Simulation summary

Q: What does r²SCAN+SOC give for neutral V_Ru in rhombohedral RuKO3 (No. 148) (supercell size: 70 atoms) (remark: doubtful: the cells may differ in a second way, such as a distortion that only some of them made, so their differences needn't come from the stated change)?
A: The mean density of states in a window of roughly ±0.4 eV centred on EF is 0.385 states/eV per atom.

Q: What does GGA-PBEsol give for Hf2Fe2Ir4CoNi3Ga4 (Fmm2)?
A: The mean density of states in a window of roughly ±0.4 eV centred on EF is 0.614 states/eV per atom, the spin polarization near EF is -42.74 %, the largest local spin magnetic moment μ_spin is 2.511 μ_B and the excess enthalpy over a mechanical mixture of P-4m2 HfFeIr2Co2Ga2 and P-4m2 HfFeIr2Ni2Ga2 is -1.951 meV/atom.

Q: What does HSE give for V2Mn3CoSi2 (R3m) (remark: doubtful: the average over energy may be far from the value at the Fermi level itself, and can even change the other way)?
A: The mean density of states in a window of roughly ±0.4 eV centred on EF is 0.017 states/eV per atom.

Q: What does MS0 give for rhombohedral TiKS2 (No. 166)?
A: The mean density of states in a window of roughly ±0.4 eV centred on EF is 0.599 states/eV per atom.

Task: estimate the GGA-PBEsol result for tetragonal CrTiHf2N4 (No. 119).
Answer: mean density of states in a window of roughly ±0.4 eV centred on EF 0.444 states/eV per atom, spin polarization near EF 16.16 % and largest local spin magnetic moment μ_spin 2.292 μ_B

Task: estimate the MS-PBEl result for neutral Sc_Zn (next to 3 Ca, 1 Mg, 4 Sc and 6 Zn) in rhombohedral Zn4Sc2MgCa (No. 166) (supercell size: 32 atoms).
Answer: mean density of states in a window of roughly ±0.4 eV centred on EF 0.602 states/eV per atom

Q: What does GGA-PBEsol give for Pt_Pd in cubic Pd12V (No. 204) (dopant: Pt, 8.33%)?
A: The mean density of states in a window of roughly ±0.4 eV centred on EF is 1.207 states/eV per atom.

Q: What does HSE12s give for HfFe4Pd (F-43m)?
A: The mean density of states in a window of roughly ±0.4 eV centred on EF is 0.544 states/eV per atom, the spin polarization near EF is -31.61 % and the largest local spin magnetic moment μ_spin is 3.257 μ_B.

Q: What does r²SCAN give for Bi_Sb in cubic GaRhSb (No. 216) (1-in-8 replacement)?
A: The mean density of states in a window of roughly ±0.4 eV centred on EF is 0.378 states/eV per atom.

Task: estimate the GGA-PBEsol result for tetragonal W2Ti (No. 139).
Answer: mean density of states in a window of roughly ±0.4 eV centred on EF 0.956 states/eV per atom

Task: estimate the HSE result for Zn substituting for Pt (site 3 of 4) in Pt9Pd2Au (P4/mmm) (1 in 36).
Answer: mean density of states in a window of roughly ±0.4 eV centred on EF 0.966 states/eV per atom

Task: estimate the r²SCAN result for neutral Pt_Zn (site 2 of 2) in tetragonal Zn3Pt4Ta (No. 123) (supercell size: 32 atoms).
Answer: mean density of states in a window of roughly ±0.4 eV centred on EF 0.364 states/eV per atom